First-principles data

| Crystal | Case | Method | Remark | Share of the conduction band edge on Sn [%] | Spin splitting of the conduction band edge (minority minus majority) [eV] |
|---|---|---|---|---|---|
| GaN:Sn (P63mc, [Sn] = 1.2×10²¹ cm⁻³, 2.78% of N sites) | periodic dopants in charge state q = 0, undoped lattice parameters from r2SCAN, w/o SOC | TASK on r2SCAN geometries | not checked against measurements | 0.8 | 0.015 |